First-principles data

Task: estimate the DFT (r2SCAN) result for Hg2Zn2SeS3 (C2).
Answer: volume 23.3 Å³/atom

Task: estimate the optB88-vdW result for copper monoiodide (C2/m).
Answer: lowest optical phonon at the zone centre (negative if imaginary) -60.69 cm⁻¹

Task: estimate the DD-RSH-CAM result for BaSrCaF6 (barium strontium calcium fluoride) (Imm2).
Answer: computed band gap 12.71 eV

Task: estimate the hybrid DFT (HSE06) result for Mn2B2Si (Cmmm) (-2.4% biaxial strain in the (001) plane).
Answer: lowest optical phonon at the zone centre (negative if imaginary) 190.8 cm⁻¹

Task: estimate the DFT-PBEsol result for Hf3VCN3 (Pmmm).
Answer: density 12.06 g/cm³, mean distance to the nearest neighbour 2.204 Å, lattice constant a 3.150 Å, lattice constant b 4.471 Å, lattice constant c 6.264 Å and mean distance from the V site to its 6 nearest neighbours 2.205 Å

Task: estimate the DFT (r2SCAN) result for half-Heusler TaRhSn (+4.5% biaxial strain in the (001) plane).
Answer: density 10.89 g/cm³, mean distance to the nearest neighbour 2.716 Å, shortest distance from Rh to its first shell of neighbours 2.716 Å, longest distance from Rh to its first shell of neighbours 2.716 Å and strain normal to the (001) plane -3.873 %

Task: estimate the hybrid DFT (HSE06) result for TiZn2 (P-3m1).
Answer: density of states within about 0.2 eV of the Fermi level 0.421 states/eV per atom

Task: estimate the EAM (force field) result for WMoPt2 intermetallic (Pmm2) (remark: without LO-TO splitting).
Answer: highest zone-center phonon 166 cm-1